Computed values

[PBEsol] Cu at the [1-10] Σ19 (331) symmetric tilt GB in fcc Al, 1.15 solute atoms per nm² (remark: the same calculation in r2SCAN missed its lab check): segregation energy at the most stable site, relative to the most stable site in bulk Al (negative = bound) = -0.40 eV